{"formula": "ordered Ge0.2Si0.8C", "sg": "I-4", "xc": "mBJ", "hole effective mass (harmonic mean over directions) [m_e]": 0.492}
{"formula": "Ga3BP4", "sg": "R3m", "case": "+2% axial strain along [0001] at fixed cross-section", "xc": "PET-MAD-S 1.6 (machine-learned potential)", "strain energy [meV per atom]": 4.773, "uniaxial stress (tension positive) [GPa]": 4.211}